Simulation summary

## bare Ru(0001) slab, reaction HfCp(NMe2)3 → C11H22HfN3* + H* (by C-H scission; HfCp(NMe2)3 = (cyclopentadienyl)tris(dimethylamido)hafnium) at a full inhibitor layer of ethanethiol (bound by EtSH → C2H5S* + ½ H2; 6.3 per nm²), 1.57 nm² surface unit cell
r²SCAN+rVV10 results
remark: an unconfirmed saddle
Bader charge of the reacting Ru atom at the transition state: 0.11 e
Bader charge of the reacting C atom at the transition state: 0.43 e
Bader charge of the reacting H atom at the transition state: -0.11 e

## uncovered W(110) surface, reaction Ru(dmbd)(CO)3 → Ru(dmbd)(CO)2* + CO* (dissociative adsorption; dmbd = 2,3-dimethylbutadiene), surface cell area 1.13 nm²
r²SCAN+rVV10 results
Bader charge of the reacting Ru atom at the transition state: 0.55 e
Bader charge of the reacting C atom at the transition state: 0.21 e

## bare Mo(110), reaction RuCp2 → Ru(C5H5)* + C5H5* (RuCp2 = bis(cyclopentadienyl)ruthenium), 1.12 nm² cell
r²SCAN+rVV10 results
remark: crowded by its periodic images
Bader charge of the reacting Ru atom at the transition state: -0.04 e

## amorphous SiO2 with 4.1 OH per 100 Å² of surface, reaction O-H* + RuO4 → O-RuO3(OH)*, 1.45 nm² surface unit cell
r²SCAN+rVV10 results
remark: one patch of a glass that a learned potential made; the slab has a lower form
Bader charge of the reacting Ru atom at the transition state: 2.46 e

## bare TiN(100) slab, reaction Ru(EtCp)(dmpd) → Ru(dmpd)* + EtCp* (Ru(EtCp)(dmpd) = (2,4-dimethylpentadienyl)(ethylcyclopentadienyl)ruthenium), 1.16 nm² surface unit cell
r²SCAN+rVV10 results
remark: crowded by its periodic images
Bader charge of the reacting Ru atom at the transition state: 0.36 e

## disordered RuO2 layer on Ru(0001), with 3.8 OH per nm² (a model of ruthenium's native oxide), reaction MoCl5 → MoCl4* + Cl* at a full inhibitor layer of (dimethylamino)trimethylsilane (bound by SiMe3(NMe2) + H* → SiC3H9* + C2H7N; 2.5 per nm²), 1.57 nm² cell
r²SCAN+rVV10 results
remark: one patch of a glass that a learned potential made
Bader charge of the reacting Ru atom at the transition state: 1.27 e
Bader charge of the reacting Mo atom at the transition state: 1.89 e
Bader charge of the reacting Cl atom at the transition state: -0.54 e

## bare Cu(111), reaction Ru(EtCp)2 → Ru(EtCp)* + EtCp* (Ru(EtCp)2 = bis(ethylcyclopentadienyl)ruthenium) at a full inhibitor layer of trichloro(propyl)silane (bound by Si(nPr)Cl3 → SiC3H7Cl2* + Cl*; 2.0 per nm²), less one molecule per cell,, 1.48 nm² cell
r²SCAN+rVV10 results
remark: an unconfirmed saddle; the inhibitors move aside, over an unknown barrier
Bader charge of the reacting Ru atom at the transition state: 0.55 e

## hydroxylated monoclinic ZrO2(-111), with 4.5 bridging OH per nm², carrying the product of O-H* + RuCp2 → O-Ru(C5H5)* + CpH, reaction Ru(C5H5)* + H2 → RuH* + CpH, 1.33 nm² surface unit cell
r²SCAN+rVV10 results
remark: the precursor's own reaction is doubtful
Bader charge of the reacting Ru atom at the transition state: 1.09 e